compound	space group	method	me* [m₀]
TeOF2	P21, no. 4	r2SCAN+rVV10	1.70